A (100)-oriented surface of InNbTa [I4mm] (3.5-Å-thick slab) was studied in PBEsol+DMFT, where its highest long-lived on-site d-electron moment in the paramagnetic (PM) phase equals 0.199 μB, its largest instantaneous d-shell moment m_inst equals 1.784 μB and its quasi-particle mass in units of the bare band mass equals 1.067.
Within PBEsol+DMFT, the point defect Co_Pt in In₅PtCa [P4/mmm] (substituted fraction x = 1/4) is found to have a highest long-lived on-site d-electron moment in the paramagnetic (PM) phase of 0.193 μB and a largest instantaneous d-shell moment m_inst of 1.402 μB.
A (110)-oriented surface of AlAuTi [F-43m] (6.4-Å-thick slab) was studied in PBEsol+DMFT, where its highest long-lived on-site d-electron moment in the paramagnetic (PM) phase equals 0.508 μB, its largest instantaneous d-shell moment m_inst equals 1.753 μB and its quasi-particle mass in units of the bare band mass equals 1.367.
Within PBEsol+DMFT, Mo₂W₃Ta₂ [R-3m] is found to have a highest long-lived on-site d-electron moment in the paramagnetic (PM) phase of 0.053 μB, a largest instantaneous d-shell moment m_inst of 1.710 μB and a quasi-particle mass in units of the bare band mass of 1.022.
The point defect Pd_Mg (site 1 of 2) in dimagnesium silicate [P-3m1] (substituted fraction x = 1/8) was studied in PBEsol+DMFT, where its highest long-lived on-site d-electron moment in the paramagnetic (PM) phase equals 1.748 μB and its largest instantaneous d-shell moment m_inst equals 1.809 μB.
Within PBEsol+DMFT, the point defect P_Te in RuZr₆Te₂ [P31m] (substituted fraction x = 1/6) is found to have a highest long-lived on-site d-electron moment in the paramagnetic (PM) phase of 0.054 μB and a largest instantaneous d-shell moment m_inst of 1.515 μB.
Within PBEsol+DMFT, B substituting for Al in B2 CoAl [Pm-3m] (12.5% B) is found to have a highest long-lived on-site d-electron moment in the paramagnetic (PM) phase of 0.139 μB and a largest instantaneous d-shell moment m_inst of 1.325 μB.
CrAuTe₂ [R-3m] was studied in PBEsol+DMFT, where its highest long-lived on-site d-electron moment in the paramagnetic (PM) phase equals 3.409 μB and its largest instantaneous d-shell moment m_inst equals 3.613 μB.